r2SCAN meta-GGA predicts that Nb2Re3 in C2/m, #12 has an avg. NN distance at the Re site (8 neighbors) of 2.741 Å.